Computed values

- the reaction Ta(CH3)3Cl2* → Ta(CH2)(CH3)2Cl2* + H* on Al-terminated Al3Ta(110) precovered with 17.2 Al per nm², 1.4 nm² cell: optB88-vdW//rev-vdW-DF2 (remark: the same calculation in rev-vdW-DF2 missed its lab check on clean surfaces' barriers; the barrier may be too high, as the path starts above the reactants' lowest state; a lower path, on which other bonds change too, may exist) energy barrier for the surface reaction from the adsorbed initial state 1.47 eV, transition-state energy referenced to the vapour-phase reactant 0.86 eV
- free-standing ZrO₂ slab (parent phase: polar orthorhombic Pca21, orientation: (111), cation layers: 6), P ∥ c, 1 × (OH⁻ at +P, H⁺ at −P), 2 Y_Zr + 1 V_O per 46 Å² cell, dopants in the −P surface cation layer: r²SCAN+rVV10 (remark: not checked against measurements; includes a lasting rearrangement of the host) mean change on doping in the bond vectors of cation layer 1, counted from the polarization's positive face 0.00 angstrom, mean change on doping in the bond vectors of cation layer 2, counted from the polarization's positive face 0.00 angstrom, mean change on doping in the bond vectors of cation layer 3, counted from the polarization's positive face 0.01 angstrom, mean change on doping in the bond vectors of cation layer 4, counted from the polarization's positive face 0.02 angstrom, mean change on doping in the bond vectors of cation layer 5, counted from the polarization's positive face 0.11 angstrom, mean change on doping in the bond vectors of cation layer 6, counted from the polarization's positive face 0.63 angstrom
- amorphous In2O3, O atom (neighbours In at 2.10 Å (which has 5 O), In at 2.18 Å (5 O), In at 2.19 Å (3 O), In at 2.29 Å (5 O); 2.51 Å from the defect) at an O vacancy holding two H (charge 0; as two H on metals; the missing O was bonded to 4 In; nearest metals In at 2.1 Å, In at 2.2 Å, In at 2.4 Å, In at 2.9 Å and In at 3.9 Å): HSE06 ΔSCF on r²SCAN geometries (remark: not checked against measurements; a learned potential made the glass) XPS chemical shift ΔEb of the O 1s level relative to its mean in the defect-free film 0.22 eV
- a parallel bilayer of CdI2-type ZnBr2 on ZrS2 in AbC BcA stacking, sites lettered from the bottom, anions in capitals, strained to a common lattice: DFT (LDA) (remark: not checked against measurements) stacking energy relative to AbC AbC 16.38 meV per unit cell, distance from the top atomic plane of the lower layer to the bottom atomic plane of the upper layer 3.060 angstrom, out-of-plane potential difference (top minus bottom, in vacuum) 69.2 mV, wavenumber of the rigid-layer shear mode 11.9 cm-1, layer-breathing mode (LBM) frequency for rigid layers 33.7 cm-1
- initially bare InP(110), after adsorbing 5.4 I per nm², removal of one surface atom as InI(g), 1.47 nm² cell: r²SCAN+rVV10 (remark: not checked against measurements; a rebuilt layer, which a real surface needn't reach; an upper bound) removal energy of the most easily removed site found, with surface species providing any ligands 2.59 eV
- vacant N site close to the coherent, pseudomorphic Al₀.₅Ga₀.₅N/GaN(0001) interface, 6.1 Å into the GaN from interface 2 (N-face (0001̄) GaN against Al₀.₅Ga₀.₅N), site bonded to 4 Ga: HISS (remark: one site in one model; a metastable level in HSE06; the same calculation in HSE06 missed its lab check) Et − Ev (+3/+2), GaN 0.93 eV, Et − Ev (+2/+1), GaN 0.86 eV
- NH₂/H-terminated GaN(101̄0), with one NH₂ per surface Ga and one H per surface N, reaction N-GaMe2* + NH2 → N-GaMe(NH2)* + Me (ligand's substitution by a radical; following N-H* + GaMe3 → N-GaMe2* + CH4; the grafted Ga is bonded to one N and one NH2 of the surface), surface supercell of 0.99 nm²: RPBE//r²SCAN+rVV10 (remark: not checked against measurements) forward reaction barrier from the adsorbed state 0.98 eV, apparent activation energy (TS relative to the separated reactants) 1.05 eV, reverse activation barrier measured from the adsorbed final state 1.75 eV, effective energy barrier including the desorption step (largest climb from any state to any later state) 1.05 eV
- scission of surface-bound CCHCHCHCC into surface-bound CCHCHCHC and a carbon adatom on Pt(111): RPBE//rev-vdW-DF2 energy barrier for the surface reaction from the adsorbed initial state 1.28 eV
- polar orthorhombic (Pca21) Hf0.5Zr0.5O2 with Sr on 3.12% of the cation sites and compensating vacancies on 1.56% of the O sites, clamped to the polar phase's (111) plane at -2% biaxial strain, in its own lowest orientation, one quasi-random Zr16Hf15SrO63 cell: r²SCAN+rVV10 mean atomic charge of Sr from Bader analysis 1.59 e, mean atomic charge of Hf from Bader analysis 2.72 e, mean atomic charge of Zr from Bader analysis 2.68 e, mean atomic charge of O from Bader analysis -1.35 e
- fluorinated m-HfO₂(1̄11) at a coverage of 18.3 F atoms nm⁻², surface Hf atom (bonded to 4 F and 4 O; 2.2 Å below the adsorbate-free surface's top heavy atom) beside intact adsorbed ZnEt2, surface coverage 0.76 nm⁻²: r²SCAN ΔSCF on r²SCAN+rVV10 geometries (remark: its lab check passed, but had no case like this; the surface is metastable, as it has a lower form; a bond of the surface opens; less sure, as electrons probably drifted into a level that the hole pulls down; less sure for a transition metal in a compound) Hf 4f7/2 core-level shift with respect to the substrate line 0.97 eV, final-state contribution to the Hf 4f7/2 core-level shift relative to the substrate peak 0.30 eV
- AlAs [F-43m], Zn on Al's site at the As core of the 90° Shockley partial, Burgers vector 1/6⟨112⟩, line along ⟨110⟩, glide plane (111), core structure: glide set, with the double-period reconstruction, one defect per 16.1 Å of line: DFT (r2SCAN) (remark: this method missed its lab check in Si; includes the potential of a charged line, which depends on the cell) binding energy to the dislocation in charge state -1 (positive = attractive) 0.66 eV
- one S atom filling a single Co vacancy 4.1 Å beneath the Al/Co-terminated (110) facet of CoAl: rev-vdW-DF2 (remark: this method missed its lab check on pure metals) substitution energy with S referenced to gas-phase H₂S minus H₂ and Co to ferromagnetic bulk Co 2.62 eV
- wz-ZnO with Y and compensating vacancies on 12.5% and 6.25% of the cation lattice sites, respectively, 0 GPa, Zn₃₉Y₆O₄₈ quasirandom supercell, single configuration: r²SCAN+rVV10 density 5.586 g/cm³, effective polar phonon frequency perpendicular to the c axis 322 cm-1, effective polar phonon frequency (∥ c) 346 cm-1
- amorphous In-Ga mixed oxide with a molar In-to-Ga ratio of 1:2, Ga atom (bonded to 4 O; 3.84 Å from the defect) at an O vacancy holding one H (charge -1; as H on metal; the missing O was bonded to 1 In and 2 Ga; nearest metals Ga at 1.8 Å, In at 2.1 Å, Ga at 2.4 Å, In at 3.0 Å and Ga at 3.6 Å): HSE06 on r²SCAN geometries (remark: such values missed their lab check; a learned potential made the glass; it may ionize in a larger cell; metals trap two of the electrons, and in HSE06 such forms are almost never as stable as charge +1) ⁷¹Ga quadrupole coupling C_Q (eQV_zz/h) -17.2 MHz
- molybdenum [Im3̄m], Ru-Cl pair (Ru on Mo's site and Cl on Mo's site), 108-site supercell, r = 4.76 Å, lattice-site spacing 4.46 Å, no neighbours of the host in common: RPBE on rescaled r²SCAN geometries (remark: the same calculation in r2SCAN missed its lab check on indium's pairs in Cu and Ag) pair binding energy (positive when binding is favorable) 0.030 eV
- reaction CH₃NH₂* → CH₂NH₂* + H* on Al-terminated D023-ZrAl₃(110): r²SCAN+rVV10//rev-vdW-DF2 (remark: not checked against measurements) reaction energy for separately adsorbed reactants and products -0.12 eV
- a layer of atomic N on the Cu(100) surface, 10.2 N atoms/nm²: RPBE on rescaled rev-vdW-DF2 geometries (remark: the same calculation in rev-vdW-DF2 missed its lab check on pure metals; metastable, as a structure with two adatoms bonded lies lower) mean adsorption energy per N atom, N taken from gaseous NH₃ minus 3/2 H₂, negative if exothermic 2.33 eV
- amorphous In-Ga mixed oxide with a molar In-to-Ga ratio of 1:1, O atom (bonded to 1 In and 2 Ga; 1.79 Å from the defect) at an O vacancy holding one H (charge +1; as H on metal; the missing O was bonded to 1 In and 2 Ga; nearest metals Ga at 1.6 Å, In at 2.1 Å, Ga at 2.1 Å, In at 3.5 Å and Ga at 3.7 Å): HSE06 on r²SCAN geometries (remark: such values missed their lab check; a learned potential made the glass) ¹⁷O C_Q 5.96 MHz
- the gas-phase protolysis Ta(CH3)2Cl2I + HI → Ta(CH3)Cl2I2 + CH4: PBE0-D3(BJ)//ωB97X-D3(BJ) (remark: the same calculation in ωB97M-V missed its lab check on transition metals' reaction enthalpies) ΔHr(T = 298 K) -129.8 kJ/mol
- In-Ga-Zn oxide (amorphous, 5:1:6 metal atomic ratio), O atom (bonded to 2 In and 1 Zn; 2.72 Å from the defect) at an O vacancy holding one H (charge +1; as H on metal; the missing O was bonded to 2 In and 2 Zn; nearest metals Zn at 1.7 Å, In at 2.0 Å, In at 2.6 Å, Zn at 2.8 Å and Zn at 3.0 Å): DFT (r2SCAN) (remark: such values missed their lab check; a learned potential made the glass) ¹⁷O C_Q 4.36 MHz, EFG tensor asymmetry 0.38
- gaseous Nb(iPr)Cl4, name: tetrachloro(isopropyl)niobium: G0W0@ωB97X-D3(BJ)//ωB97X-D3(BJ) (remark: not checked against measurements) IE of occupied level 7, numbered from the top with degenerate levels merged 12.9 eV, IE of occupied level 8, numbered from the top with degenerate levels merged 13.2 eV, IE of occupied level 9, numbered from the top with degenerate levels merged 13.4 eV, IE of occupied level 10, numbered from the top with degenerate levels merged 13.6 eV, IE of occupied level 11, numbered from the top with degenerate levels merged 14.0 eV, IE of occupied level 12, numbered from the top with degenerate levels merged 14.3 eV
- isolated Mo adatom on Al(111) with 25% Zn in the top layer: DFT (PBEsol) (remark: the same calculation in r2SCAN+rVV10 missed its lab check on metal adatoms; the adatom is metastable, as it's lower once it enters or rearranges the surface; the adatom is partly embedded, or the surface buckles under it; functionals disagree on its spin; the added element's arrangement is assumed) energy of adsorption from the free atom (negative for stable adsorption) -4.160 eV
- SiO₂ (amorphous, free surface OH: 1.4 nm⁻²), etch step (*O)3Si(OH) + H2O(g) → (*O)2Si(OH)2 + *OH (H2O breaking the Si-O back bond), at the silicon atom originally bound to oxygen at 1.62, 1.63, 1.65 and 1.66 Å, with the 1.66 Å bond being cleaved, 1.45 nm² slab model: transition-state theory on RPBE//r²SCAN+rVV10 (remark: r2SCAN+rVV10 missed its lab check on barriers; one patch of a glass that a learned potential made; one site of one small amorphous model; the surface is metastable, as it has a lower form) log10 of the elementary-step rate per free surface site in s⁻¹ from the gas at p = 1 Torr and T = 250 °C -3.6, log10 of the elementary-step rate per free surface site in s⁻¹ from the gas at p = 1 Torr and T = 600 °C -1.3
- m-zirconium dioxide, Ca–Cl complex (CaZr–ClO), charge -1, on the O site with 3 Zr at 2.05 to 2.16 Å, atom: Ca with 6 O at 2.21 to 2.44 Å and 1 Cl at 2.66 Å, part of the defect: PBEsol ΔSCF on r²SCAN geometries (remark: such values missed their lab check, which had only other elements) Ca 2p binding energy minus that of calcium substituting for zirconium in charge state -2 0.46 eV